Simulation summary

crystal, theory, HSE06 density-of-states hole mass m_dh [m0]
diamond cubic Si, "HSE06 with spin-orbit coupling where it matters, at 300 K", 0.85